rock-salt EuS (Fm-3m) / optB88-vdW (remark: the same as its TO mode, since it is a metal in this method) / Γ-point LO phonon wavenumber: 206 cm⁻¹ [expt.: zone-centre LO phonon = 278 cm⁻¹ (cubic, 2 K, IR measurement)]
wolframite-type zinc tungsten oxide / r2SCAN meta-GGA (remark: the highest of several in any direction) / Γ-point LO phonon wavenumber: 907 cm⁻¹
scheelite-type SrMoO4 (I41/a) / HSE06+D3 (remark: the highest of several in any direction) / Γ-point LO phonon wavenumber: 952 cm⁻¹
terbium manganite (Pnma) / HSE06 hybrid DFT (remark: the highest of several in any direction) / Γ-point LO phonon wavenumber: 731 cm⁻¹